First-principles data

[DFT-PBEsol] low-cristobalite SiO2(101) (single-silanol coverage: 4.9 nm⁻²), band of the bend of OH bonded to Si (the lower in wavenumber of 2 such; one mode per cell) at the reacting site after the step O-H* + SiH3(NiPr2) → O-SiH3* + HNiPr2, 1.6 nm² surface cell (remark: such values missed their lab check in r2SCAN+rVV10; the product may have lower forms; less sure, as it couples to atoms that were held): wave number (harmonic) = 874 1/cm
[LAK on r2SCAN geometries] InGaZnO4 (amorphous, quench rate = 3 K/ps), O atom (neighbours Zn at 1.93 Å (which has 4 O), Zn at 1.95 Å (4 O), In at 2.09 Å (4 O); 2.31 Å from the defect) at an O vacancy (charge +1; the missing O was bonded to 1 In, 1 Ga and 2 Zn; nearest metals Zn at 1.9 Å, Ga at 2.0 Å, In at 2.5 Å, Zn at 2.9 Å and Ga at 3.7 Å) (remark: not checked against measurements; a learned potential made the glass; this form is never the stable one in HSE06): isotropic ¹⁷O hyperfine constant a_iso = -37.9 MHz, ¹⁷O HFC tensor principal value of least magnitude = -27.4 MHz, ¹⁷O HFC tensor principal value of intermediate magnitude = -27.5 MHz, ¹⁷O hyperfine principal value (largest in magnitude) = -58.7 MHz